First-principles data

DFT-r2SCAN gives a neutral Mn antisite on the Ru site (MnRu) in MnRu₂As (P4/mmm, no. 123) (supercell size: 32 atoms, reference: pure elements) (remark: doubtful) an E_f of 0.18 eV.